First-principles data

According to RPBE//r²SCAN+rVV10, the reaction H(surface) + HCl(g) → Cl(surface) + H2(g) on mixed H/Cl-terminated Ge(111), made from the one-H-per-top-Ge-atom surface by replacing 7.2 H per nm² with Cl (1.25 nm² cell) (remark: r2SCAN+rVV10 missed its lab check on metals) has an average ΔE of reaction over the coverage range from zero to the present coverage of -0.39 eV and a mean reaction energy between 4.8 nm⁻² and this coverage of -0.26 eV. According to rev-vdW-DF2//r²SCAN+rVV10, the reaction HBr(g) → Br(surface) + 1/2 H2(g) on 4H polytype SiC(11-20), adsorbed Br coverage 1.9 nm⁻² on the initially clean surface (1.07 nm² cell) (remark: r2SCAN+rVV10 missed its lab check on metals) has an average ΔE of reaction over the coverage range from zero to the present coverage of -1.39 eV. According to r²SCAN+rVV10, the reaction 1/2 Br2(g) → Br(surface) on Br/Si(111), coverage 11.7 Br nm⁻², adsorbed on the clean 2×2 adatom/rest-atom reconstruction (1.53 nm² cell) (remark: this method missed its lab check on metals; a rebuilt layer, which a real surface needn't reach; this coverage is unstable against its neighbours, or a lower structure was missed) has an average ΔE of reaction over the coverage range from zero to the present coverage of -1.80 eV and a mean reaction energy between 10.4 nm⁻² and this coverage of 0.20 eV.